Calculated properties

With r²SCAN+rVV10 with HSE06 band edges, we obtain for the PaN(100)/Ag2O3(010) interface (remark: this method failed a lab check: a barrier's change between two metals on one substrate) an electron barrier of 0.36 eV and a hole barrier of 1.34 eV.

With r²SCAN+rVV10 with HSE06 band edges, we obtain for the RuB2(100)/Ag2BaSnS4(010) interface (remark: this method failed a lab check: a barrier's change between two metals on one substrate) an electron barrier of 0.88 eV and a hole barrier of 0.45 eV.

Calculations on C49-TiSi2 on Cd2SeTe(001) with r²SCAN with HSE06 band edges (remark: this method failed a lab check: a barrier's change between two contacts on one III–V crystal; this method failed a lab check: a barrier's change between two nitrides or other such compounds on Si or Ge) yield an electron barrier of -0.12 eV and a hole barrier of 1.21 eV.

With r²SCAN with hybrid band edges, we obtain for a-Hf0.7Al0.3O1.85 in contact with Si (remark: a learned potential made the glass; this method failed its lab check) an electron barrier of 1.523 eV and a hole barrier of 3.738 eV.

Calculations on Ge(111) with a WC overlayer with r²SCAN with HSE06 band edges (remark: this method failed its lab check) yield an electron barrier of 0.57 eV and a hole barrier of 0.09 eV.

Calculations on In(101) on TiO2(110) (brookite structure) with r²SCAN+rVV10 with HSE06 band edges yield an electron barrier of 0.34 eV.

With r²SCAN with HSE06 band edges, we obtain for Si(111) with a PdGa overlayer (remark: this method failed its lab check) an electron barrier of 0.69 eV and a hole barrier of 0.43 eV.

Calculations on a-Tm0.7Sr0.3O1.35 in contact with GaN with r²SCAN with hybrid band edges (remark: a learned potential made the glass; this method failed a lab check: barrier for electrons; 4f levels left out) yield an electron barrier of 1.682 eV.

With r²SCAN with HSE06 band edges, we obtain for InP(110) with a Nb overlayer (remark: this method failed a lab check: a barrier's change between two contacts on one III–V crystal; this method failed a lab check: a barrier's change between two nitrides or other such compounds on Si or Ge) an electron barrier of 0.44 eV and a hole barrier of 0.90 eV.

Calculations on O-terminated diamond(110) with a Ta3Sn overlayer with r²SCAN with HSE06 band edges (remark: this method failed its lab check) yield an electron barrier of 3.57 eV and a hole barrier of 1.72 eV.

Calculations on AlAs(110) with a LaSi overlayer with r²SCAN with HSE06 band edges (remark: this method failed a lab check: a barrier's change between two contacts on one III–V crystal; this method failed a lab check: a barrier's change between two nitrides or other such compounds on Si or Ge) yield an electron barrier of 1.25 eV and a hole barrier of 0.75 eV.

With r²SCAN+rVV10 with HSE06 band edges, we obtain for the Tc(0001)/La2O2S(0001) interface (remark: this method failed a lab check: a barrier's change between two metals on one substrate) an electron barrier of 1.11 eV and a hole barrier of 2.97 eV.

Experimentally, Cr on GaP has a Schottky barrier for electrons of 1.06 eV (300 K, n-type). With r²SCAN with HSE06 band edges, we obtain for Cr on GaP(001) (remark: this method failed a lab check: a barrier's change between two contacts on one III–V crystal; this method failed a lab check: a barrier's change between two nitrides or other such compounds on Si or Ge) an electron barrier of 1.25 eV and a hole barrier of 0.98 eV.

With r²SCAN+rVV10 with HSE06 band edges, we obtain for the NiSi2(110)/LiBr(100) interface (remark: this method failed a lab check: a barrier's change between two metals on one substrate) an electron barrier of 3.28 eV and a hole barrier of 2.85 eV.

With r²SCAN+rVV10 with HSE06 band edges, we obtain for the LuIr2(111)/RuAs2(010) interface (remark: this method failed a lab check: a barrier's change between two metals on one substrate) an electron barrier of 0.07 eV and a hole barrier of 0.93 eV.

With HSE06, we obtain for S_Si at the C49-TiSi2(131)/Si(111) interface (1.3×10¹⁴ cm⁻²) (remark: a lone dopant may differ; an idealized interface; the same calculation in r2SCAN failed its lab check) an electron barrier of 0.96 eV and a hole barrier of 0.19 eV.

With r²SCAN+rVV10 with HSE06 band edges, we obtain for Cu3Au(111) in contact with CaF2(110) an electron barrier of 4.42 eV.

Calculations on AlGaSb2(001) with a RhGa overlayer with r²SCAN with HSE06 band edges (remark: this method failed its lab check) yield an electron barrier of 0.53 eV and a hole barrier of 0.31 eV.

Calculations on a-Ta0.8B0.2O2.3 in contact with Si3Ge with r²SCAN with hybrid band edges (remark: a learned potential made the glass; this method failed its lab check) yield an electron barrier of 0.693 eV and a hole barrier of 4.24 eV.

Calculations on Zr_Pt at the PtSi(110)/Si0.5Ge0.5(111) interface (1.25×10¹⁴ cm⁻²) with HSE06 (remark: another sort of site lies lower; the Fermi level reaches a band edge; an idealized interface; the same calculation in r2SCAN failed its lab check) yield an electron barrier of 0.88 eV and a hole barrier of 0.04 eV.

Calculations on Si(110) with a PdSb overlayer with r²SCAN with HSE06 band edges (remark: this method failed its lab check) yield an electron barrier of 0.73 eV and a hole barrier of 0.39 eV.

Calculations on the TaN(11-20) (P-62m)/tetragonal BaTiO3(100) interface with r²SCAN+rVV10 with HSE06 band edges (remark: this method failed a lab check: a barrier's change between two metals on one substrate) yield an electron barrier of 0.50 eV and a hole barrier of 2.79 eV.

Calculations on the cubic TaN(100)/CdGeAs2(101) interface with r²SCAN+rVV10 with HSE06 band edges (remark: this method failed a lab check: a barrier's change between two metals on one substrate) yield an electron barrier of 0.07 eV and a hole barrier of 0.39 eV.

With r²SCAN+rVV10 with HSE06 band edges, we obtain for the Sb(0001)/Cu2CdSiTe4(110) interface (remark: this method failed a lab check: a barrier's change between two metals on one substrate) an electron barrier of 0.25 eV and a hole barrier of 0.89 eV.

With r²SCAN+rVV10 with HSE06 band edges, we obtain for the NiSb2(010)/Dy2O3(110) interface (remark: this method failed a lab check: a barrier's change between two metals on one substrate; 4f levels left out) an electron barrier of 1.91 eV and a hole barrier of 3.59 eV.

Calculations on amorphous Ca2Sm2O5 on GaN with r²SCAN with hybrid band edges (remark: a learned potential made the glass; this method failed a lab check: barrier for electrons; 4f levels left out) yield an electron barrier of 1.118 eV.

Calculations on AgZn on Ge(110) with r²SCAN with HSE06 band edges (remark: this method failed its lab check) yield an electron barrier of 0.67 eV and a hole barrier of -0.01 eV.

Calculations on Ge(111) with a HfIr3 overlayer with r²SCAN with HSE06 band edges (remark: this method failed its lab check) yield an electron barrier of 0.70 eV and a hole barrier of -0.04 eV.

With r²SCAN+rVV10 with HSE06 band edges, we obtain for the W5Si3(110)/GaSb(110) interface (remark: this method failed a lab check: a barrier's change between two metals on one substrate) an electron barrier of 0.37 eV and a hole barrier of 0.24 eV.

Calculations on a-Al2Hf2O7 in contact with InAs with r²SCAN with hybrid band edges (remark: a learned potential made the glass; this method failed its lab check) yield an electron barrier of 3.629 eV and a hole barrier of 2.777 eV.

Calculations on Y5Ge3 on 6H-SiC(0001) with r²SCAN with HSE06 band edges (remark: this method failed its lab check) yield an electron barrier of 1.44 eV and a hole barrier of 1.47 eV.

Calculations on 4H-SiC(0001) with a CaSi2 overlayer with r²SCAN with HSE06 band edges (remark: this method failed its lab check) yield an electron barrier of 1.09 eV and a hole barrier of 2.05 eV.